DFT results

* single Rh adatom on Si(111), with one CH3 on each top Si atom, unreacted with the surface: HSE06+D3(BJ)//r²SCAN+rVV10 (remark: the same calculation in r2SCAN+rVV10 missed its lab check; may include a change of the surface itself; an atom lies within the surface) E_bind vs. free atom (> 0 if bound) 4.24 eV